{"formula": "MnCo3Al2", "sg": "P4/mmm", "case": "(101) surface, 10.7 Å film", "xc": "PBEsol", "work function φ [eV]": 4.25}
{"formula": "Al₆Co₂Ni₃Pt", "case": "(100)-oriented slab, film thickness ca. 12 Å, Miller indices {102} in the underlying tetragonal lattice, Ir substitution at the outermost Co positions", "xc": "PBEsol", "work function φ [eV]": 4.81}
{"formula": "uranium dodecaboride (UB₁₂)", "sg": "Fm3̄m", "case": "(001) surface, 7.4-Å-thick slab", "xc": "HSE06", "work function φ [eV]": 5.28, "experiment": "UB12 (Fm-3m): work function 2.96 eV (298 K)"}
{"formula": "Ta5Mn4Fe", "sg": "P4/mmm", "case": "(101) surface, 8.9 Å film", "xc": "r2SCAN", "work function φ [eV]": 3.93}
{"formula": "B₂InNb₄P", "sg": "P6̄m2", "case": "(112̄0) surface, 4.9-Å-thick slab", "xc": "HSE06", "work function φ [eV]": 4.04}
{"formula": "Al₃Hf₃Ir₂Rh", "sg": "P6̄2m", "case": "(101̄0) surface, 18.6-Å-thick slab", "xc": "PBEsol", "work function φ [eV]": 4.22}
{"formula": "AsCuGeZr", "sg": "P4/nmm", "case": "(100) surface, 9.2-Å-thick slab", "xc": "PBEsol", "work function φ [eV]": 4.53}
{"formula": "Y3AlN", "sg": "Cmcm", "case": "(110) surface, 6.8 Å film", "xc": "LDA", "work function φ [eV]": 2.65}
{"formula": "Ga₂Ni₂Sr", "sg": "Fddd", "case": "(010) surface, 7.8-Å-thick slab", "xc": "r²SCAN+rVV10", "work function φ [eV]": 3.61}
{"formula": "Ag₂Pd", "sg": "Pnma", "case": "(001) surface, 18.1-Å-thick slab", "xc": "LDA", "work function φ [eV]": 5.04}
{"formula": "As₆LaY₅", "sg": "C2/m", "case": "(010) surface, 12.3-Å-thick slab", "xc": "optB88-vdW", "work function φ [eV]": 3.94}
{"formula": "Co₄Pd", "sg": "P3̄m1", "case": "(101̄1) surface, 8.8-Å-thick slab", "xc": "BEEF-vdW", "work function φ [eV]": 4.86}
{"formula": "CsCl-type thorium monoantimonide", "case": "(110) surface, 10.8-Å-thick slab", "xc": "r2SCAN", "work function φ [eV]": 3.54}
{"formula": "AgTbTe₂", "sg": "P4̄2₁m", "case": "(100) surface, 3.5-Å-thick slab", "xc": "PBEsol+SOC", "remark": "not the ground state", "work function φ [eV]": 4.95}
{"formula": "BNi₂Rh₄Ti₂", "sg": "I4/mmm", "case": "(101) surface, 8.8-Å-thick slab", "xc": "PBEsol", "work function φ [eV]": 5.29}
{"formula": "Ni₃RuY₄", "sg": "P4/mmm", "case": "(110) surface, 7.1-Å-thick slab", "xc": "SOGGA", "work function φ [eV]": 3.46}
{"formula": "InPd₂Sr", "sg": "R3̄m", "case": "(112̄0) surface, 11.5-Å-thick slab", "xc": "r2SCAN", "work function φ [eV]": 3.62}
{"formula": "tellurium (Te)", "sg": "Pm3̄m", "case": "(311) surface, 10.5-Å-thick slab", "xc": "r2SCAN", "work function φ [eV]": 4.92, "experiment": "Te (amorphous): work function 4.95 eV"}
{"formula": "Sc₃Te₄", "sg": "C2/m", "case": "(110) surface, 3.9-Å-thick slab", "xc": "r2SCAN", "work function φ [eV]": 3.98}
{"formula": "Mg₂Pd₃Sn", "sg": "P3̄m1", "case": "(101̄0) surface, 11.7-Å-thick slab", "xc": "HSE03", "work function φ [eV]": 3.64}
{"formula": "NiPdSn₂", "sg": "P3̄m1", "case": "(101̄0) surface, 13.9-Å-thick slab", "xc": "r2SCAN", "work function φ [eV]": 4.30}
{"formula": "Ag₆CaSr₂", "case": "(101̄0)-oriented slab, t_film ≈ 7 Å, surface ∥ parent {11-20}_hex", "xc": "PBEsol", "remark": "doubtful: the k-mesh, or the interpolation on it, may be too coarse", "work function φ [eV]": 3.44}
{"formula": "GaPt₂Zr₂", "sg": "C2/c", "case": "(100) surface, 8.8-Å-thick slab", "xc": "r²SCAN+SOC", "work function φ [eV]": 3.93}
{"formula": "FeTa₆V", "sg": "I4/mmm", "case": "(100) surface, 8.9-Å-thick slab", "xc": "HSE06", "work function φ [eV]": 4.84}
{"formula": "AlMgY", "sg": "P6₃/mmc", "case": "(101̄0) surface, 8.7-Å-thick slab", "xc": "r2SCAN", "work function φ [eV]": 3.57}
{"formula": "Ni₂SnU", "sg": "Fm3̄m", "case": "(110) surface, 9.0-Å-thick slab", "xc": "LDA", "work function φ [eV]": 3.62}
{"formula": "BNbW", "sg": "Cmcm", "case": "(100) surface, 9.7-Å-thick slab", "xc": "r2SCAN", "work function φ [eV]": 4.18}
{"formula": "CoMn₂Sn", "sg": "F4̄3m", "case": "(110) surface, 4.2-Å-thick slab", "xc": "r2SCAN", "work function φ [eV]": 4.30}
{"formula": "AgAu₂Mg₂", "sg": "P4/mbm", "case": "(101) surface, 11.9-Å-thick slab", "xc": "r2SCAN", "work function φ [eV]": 3.75}
{"formula": "GaRhRuTa", "sg": "I4̄m2", "case": "(100) surface, 6.2-Å-thick slab", "xc": "HSE06", "work function φ [eV]": 4.54}
{"formula": "Ta₄TiW₅", "sg": "P4/mmm", "case": "(110) surface, 9.0-Å-thick slab", "xc": "PBEsol", "work function φ [eV]": 4.85}
{"formula": "PdPtSeTe₃", "case": "neutral Se vacancy (V_Se) in a sheet, calculated in a cell of 24 atoms", "xc": "rVV10", "remark": "doubtful", "work function φ [eV]": 5.49}